Computed values

According to RPBE, nickel at the Σ13 (431) symmetric tilt boundary about the [-111] axis in fcc copper (areal solute density 1.02 atoms/nm²) (remark: the same calculation in r2SCAN missed its lab check; the solute's site lies off the boundary plane) has an E_seg at the most stable site (reference: most stable site in bulk Cu, negative = bound) of 0.02 eV.
At the r2SCAN level, in-plane Pt diffusion at the Cu(111)/TiN(111) coincidence interface (Ti-terminated TiN) (near-coincidence 4:3 cell, rotated through 30°, TiN layer under -2.4% and -2.4% in-plane strain) (remark: this method missed its lab check; an idealized interface) shows a solute segregation energy from the preferred site in bulk copper (negative for binding) of -0.48 eV.
At the r2SCAN level, Co diffusion along the coincidence interface of Cu(111) with Al-terminated wurtzite AlN(0001) (matched at 13:9 surface cells, rotated by 13.9°, AlN strained by -2.2% and -2.2%) (remark: this method missed its lab check; an idealized interface) shows a solute segregation energy from the preferred site in bulk copper (negative for binding) of -0.01 eV.
According to r2SCAN, C diffusion along the coincidence interface of Cu(111) with O-terminated α-quartz SiO2(0001) (matched at 4:1 surface cells, rotated by 0°, SiO2 strained by 2.8% and 2.8%) (remark: this method missed its lab check; an idealized interface) has a solute segregation energy from the preferred site in bulk copper (negative for binding) of -0.64 eV.
According to r2SCAN, iron diffusion along the CSL heterointerface of Cu(111) and β-phase Si3N4(0001) (near-coincidence 9:1 cell, rotated through 0°, Si3N4 layer under -0.3% and -0.3% in-plane strain) (remark: this method missed its lab check; an idealized interface) has a solute segregation energy from the preferred site in bulk copper (negative for binding) of -0.52 eV.
According to RPBE, hydrogen diffusion along the CSL heterointerface of Cu(111) and Ti(0001) (4:3 surface cells in registry, relative rotation 30°, titanium strained by -0.6% and -0.6%) (remark: the same calculation in r2SCAN missed its lab check; an idealized interface; the defect probably lies lower away from the interface) has a solute segregation energy from the preferred site in bulk copper (negative for binding) of -0.72 eV.
According to PBEsol, silicon diffusion along the CSL heterointerface of Cu(111) and Ru(0001) (13:12 surface cells in registry, relative rotation 16.1°, ruthenium strained by -2.7% and -2.7%) (remark: the same calculation in r2SCAN missed its lab check; an idealized interface) has a solute segregation energy from the preferred site in bulk copper (negative for binding) of -0.49 eV.
According to rev-vdW-DF2, Al diffusion along the coincidence interface of Cu(111) with two sheets of 2H-MoS2 (near-coincidence 19:12 cell, rotated through 6.6°, MoS2 layer under -0.2% and -0.2% in-plane strain) (remark: the same calculation in r2SCAN missed its lab check; an idealized interface) has a solute segregation energy from the preferred site in bulk copper (negative for binding) of 0.08 eV.